DFT results

ωB97X-D3(BJ) (ωB97X-V for some structures) gives the gas-phase reaction MoOF4 + Si(NH2)4 → MoO(NHSi(NH2)3)F3 + HF (second reactant: a molecular model of an amino group; surface modeled: silicon nitride) (remark: the new group bends back onto the metal, which a surface may not allow) an entropy of reaction at 298 K and 1 bar of -21.6 J/(mol K) and a zero-point vibrational energy contribution to the heat of reaction of -5.9 kJ mol⁻¹.

HSE06 on r2SCAN geometries predicts that an In atom (bonded to 5 O; 2.95 Å from the defect) at interstitial H (charge -1; as a hydroxyl; nearest metals In at 2.4 Å, In at 2.5 Å, In at 2.9 Å, Ga at 2.9 Å and Ga at 3.3 Å) in amorphous phase of In-Ga-Zn-O with 3:1:1 cation stoichiometry (remark: such values missed their lab check, which had only other elements; a learned potential made the glass; metals trap two of the electrons, and in HSE06 such forms are almost never as stable as charge +1) has a ¹¹⁵In NMR quadrupolar coupling parameter C_Q of 166 MHz.

DFT-HSE06 predicts that Cr on Si's site in Si2ON2 [Cmc21] (remark: a further charge may be stable; this method missed its lab check) has a highest stable defect charge state of 1 e.

B2GP-PLYP-D3(BJ)//ωB97X-D3(BJ) predicts that the gas-phase ion-pair formation e⁻ + SiFI3 → SiFI2⁺ + I⁻ + e⁻ (remark: not checked against measurements) has an Eth (thermochemical, 0 K) of 7.57 eV.

ωB97X-D3(BJ) gives gaseous Ge(NH2)⁺ (singlet, cation of: amidogermanium) a zero-point energy of 0.662 eV.

r2SCAN on HSE06 geometries predicts that substitutional magnesium on the tin site (Mg_Sn) in rutile SnO2 (charge 0, spin 1, about C2v symmetry, nucleus: Sn with 6 O at 1.99 to 2.18 Å, 2.18 Å from the atom with the most spin, mean of 2 alike) has a spin-up minus spin-down electron count in the atom's Voronoi cell of -0.007 electrons.

HSE06 on r2SCAN+rVV10 geometries gives rock salt-type AlN:Sc (16.7% of cations) (zero external stress, random alloy modelled by one Al40Sc8N48 SQS) (remark: not checked against measurements) a ΔE_VBM with respect to the wurtzite phase (aligned at anion sites) of 1.11 eV and an E_CBM − E_CBM(wurtzite), aligned at the anions of -0.31 eV.

r2SCAN+rVV10 predicts that one H2O molecule in amorphous HfAl2O5 (at one cell's lowest site, centred 1.98 Å from the nearest atom of the undisturbed glass, closest contact H to O 1.50 Å) (remark: not checked against measurements; a learned potential made the glass; for the intact gas, which may also react with the glass) has an incorporation energy relative to the isolated gas species (negative if bound) of -1.06 eV and an E_sol(with ZPE) − E_sol(without ZPE) of 0.12 eV.

DFT-PBEsol predicts that an α-In2Se3-type monolayer of Ga2S3 in its polar form (the polar form is taken with its fourfold metal below and sixfold above, in an applied vertical field D/ε0, positive upward, atoms held fixed) (remark: not checked against measurements) has a perpendicular electronic 2D polarizability α2D/ε_0 (slope of potential step vs. external field) of 7.48 Å.

r2SCAN+rVV10 gives a top Al atom (originally bonded to 3 O) carrying 3 CF3COO (the surface has 3 H on its O atoms) on clean (0001) facet of α-Al2O3 (1.37 nm² supercell) (remark: a state may be metastable) a q_Bader(Al) of 2.61 e, a total Bader charge of the ligands of -2.72 e, an outward displacement of the Al atom of 1.13 Å, a minimum Al-surface bond length of 1.87 Å and a number of surface atoms still bonded to the Al atom of 3.

DFT-PBEsol predicts that wurtzite AlN with Ca on 8.33% of the cation sites and Si on 8.33% of the cation sites ((0001) film at -3% biaxial strain, one quasi-random Al40Ca4Si4N48 cell, single domain) (remark: not checked against measurements) has an elastic stiffness constant C11 of 375 GPa, an elastic stiffness constant C12 of 163 GPa, an elastic stiffness constant C13 of 115 GPa, an elastic stiffness constant C33 of 381 GPa and an elastic stiffness constant C44 of 80 GPa.

r2SCAN+rVV10 gives a surface Si atom (bonded to 4 Ni and Si, and to Si of the adsorbate; 0.1 Å above the adsorbate-free surface's top heavy atom) beside reacted SiH3Cl (split into SiH3 (on Ni and Si) and Cl (on Si)) on bare Pnma-NiSi(010) (shortest cell edge along b) (adsorbed at a surface density of 0.89 × 10¹⁴ per cm²) (remark: the thin slab distorts; the surface is metastable, as it has a lower form; other products may be lower) a shortest Si–Ni bond length of 2.28 Å, a distance from Si to its farthest bonded Ni neighbor of 2.64 Å, a Si–Si bond length of 2.48 Å and a d(Si_surf–Si_ads) of 2.34 Å.